Computed values

| crystal | case | functional | remark | stable charge with the Fermi level at the VBM of amorphous InGa3Zn2O8 [e] | stable charge with the Fermi level at the CBM of amorphous InGa3Zn2O8 [e] |
|---|---|---|---|---|---|
| regular O atom (as a self-trapping site) near the interface of amorphous Al2O3 on amorphous InGa3Zn2O8 | 3.8 Å deep in the a-Al2O3 layer measured from interface 2, bonded to 2 Al | HSE06 | one site in one model; shallow levels aren't counted | 1 | 0.00 |